Simulation summary

formula, symmetry, case, theory, remark, surface energy γ [J/m2]
rhombohedral Pd₃S₂, "R32, rhombohedral", "(101̄1) face, d_slab = 8.7 Å", optB88-vdW, doubtful: it includes the strain energy of another functional's geometry, 0.7
rhombohedral SnPb₄S₅, "R3̄m, rhombohedral", "(112̄0) face, d_slab = 4.2 Å", PBEsol, -, 0.2
orthorhombic GaHf₅, "Cmmm, orthorhombic", "(010) face, d_slab = 19.6 Å", LDA, doubtful: it includes the strain energy of another functional's geometry, 2.1
FeCoNi3, I4mm, "(110) surface, 3.5 Å film", r2SCAN+rVV10, -, 2.7
tetragonal Ni₂PdCo₃, "P4/mmm, tetragonal", "(101) face, d_slab = 9.8 Å", PET-OMat-S (machine-learned potential), -, 2.1
tetragonal Li₂O, "P4₂/mnm, tetragonal", "(101) face, d_slab = 10.0 Å", rigid-ion Morse (force field), -, 0.7
AuAl, P4/nmm, "(001) surface, 5.3 Å film", PBEsol, -, 1.0
tetragonal TaHfGe, "P4/nmm, tetragonal", "(101) face, d_slab = 10.2 Å", r²SCAN, -, 2.9
InAlAsSb, R3m, "(11-20) surface, 6.5 Å film", r²SCAN, -, 0.6
monoclinic Co₂Ge₃O₈, "C2/m, monoclinic", "(100) face, d_slab = 4.8 Å", r²SCAN, -, 0.7
tetragonal CoGdSi₃, "I4mm, tetragonal", "(100) face, d_slab = 6.0 Å", r²SCAN, -, 1.4
Hf2Ta2CN3, P-3m1, "(11-20) surface, 4.6 Å film", HSE06, doubtful: it includes the strain energy of another functional's geometry, 2.9
HfCo6Zn5, Cmmm, "(010) surface, 6.1 Å film", PBEsol, -, 2.1
FePd3, R-3m, "(11-20) surface, 4.1 Å film", EAM (force field), -, 1.8
tetragonal Rh₃Ir₄, "I4/mmm, tetragonal", "(101) face, d_slab = 8.0 Å", vdW-DF2, doubtful: it includes the strain energy of another functional's geometry, 2.0
AlB2-type ThSi₂, -, "(112̄0) face, d_slab = 12.3 Å", PBEsol, -, 1.2
orthorhombic WYC₂, "Pnma, orthorhombic", "(110) face, d_slab = 7.2 Å", HSE06, doubtful: it includes the strain energy of another functional's geometry, 2.5
tetragonal Al₅Ni₃PtIr, "P4mm, tetragonal", "(110) face, d_slab = 8.2 Å", SevenNet-0 (machine-learned potential), -, 1.2
orthorhombic SmOF, "Pnma, orthorhombic", "(010) face, d_slab = 3.7 Å", PET-OMat-S (machine-learned potential), -, 0.7
BaCaZnBi2, Cmc21, "(100) surface, 4.8 Å film", HSE06, -, 0.6
monoclinic MoTa, "C2/m, monoclinic", "(100) face, d_slab = 7.9 Å", LDA, doubtful: it includes the strain energy of another functional's geometry, 3.4
HfTaN2, P-3m1, "(10-10) surface, 10.3 Å film", LDA, doubtful: it includes the strain energy of another functional's geometry, 0.6
tetragonal Ni₄CaSb₂, "P4₂/mnm, tetragonal", "(100) face, d_slab = 11.3 Å", HSE06, doubtful: it includes the strain energy of another functional's geometry, 0.8
monoclinic SnMgPAs, "Cc, monoclinic", "(010) face, d_slab = 12.7 Å", SevenNet-0+D3(BJ) (machine-learned potential), -, 0.7